Calculated properties

## an O vacancy with added 2 H near the interface of amorphous La2O3 on amorphous SiO2, 0.5 Å into the amorphous La2O3 from interface 1
r2SCAN meta-GGA results
remark: one site in one model; the passivant doesn't stay bonded at the defect; this method missed its lab check
equilibrium O-H bond length, charge state +4: 0.967 angstrom
harmonic O-H stretch wavenumber, charge state +4: 3738 cm^-1
fundamental O-H stretch frequency (anharmonic), charge state +4: 3565 cm^-1
harmonic O-D bond-stretching wavenumber, charge state q = +4: 2721 cm^-1
ν_anh(O-D), charge +4: 2629 cm^-1

## SiO2 on Si0.75Ge0.25(001) strained to Si, Si dangling bond (backed by two Si and one Ge, a centre of the Pb family) with added OH near the interface, 0.9 Å into the Si0.75Ge0.25 from interface 1
r2SCAN meta-GGA results
remark: one site in one model; this method missed its lab check
equilibrium O-H bond length, charge state 0: 0.962 angstrom
harmonic O-H stretch wavenumber, charge state 0: 3808 cm^-1
fundamental O-H stretch frequency (anharmonic), charge state 0: 3638 cm^-1
harmonic O-D bond-stretching wavenumber, charge state q = 0: 2773 cm^-1
ν_anh(O-D), charge 0: 2681 cm^-1

## Si vacancy with added H near the interface of SiO2 on 4H-SiC(11-20), interface 1, depth 2.3 Å on the 4H-SiC side
r2SCAN meta-GGA results
remark: one site in one model; the passivant doesn't stay bonded at the defect; the defect moves or rebonds away from this site; its rebonding leaves an atom further out short of a bond; its depth differs with its charge; this method missed its lab check
equilibrium O-H bond length, charge state +1: 0.974 angstrom
harmonic O-H stretch wavenumber, charge state +1: 3540 cm^-1
fundamental O-H stretch frequency (anharmonic), charge state +1: 3290 cm^-1
harmonic O-D bond-stretching wavenumber, charge state q = +1: 2577 cm^-1
ν_anh(O-D), charge +1: 2445 cm^-1

## OH-decorated O vacancy near the interface of Si4O5N2 on an Si(001) substrate, 0.3 Å into the a-Si4O5N2 from interface 1
r2SCAN meta-GGA results
remark: one site in one model; its depth differs with its charge; this method missed its lab check
equilibrium O-H bond length, charge state 0: 0.965 angstrom
harmonic O-H stretch wavenumber, charge state 0: 3686 cm^-1
fundamental O-H stretch frequency (anharmonic), charge state 0: 3464 cm^-1
harmonic O-D bond-stretching wavenumber, charge state q = 0: 2683 cm^-1
ν_anh(O-D), charge 0: 2566 cm^-1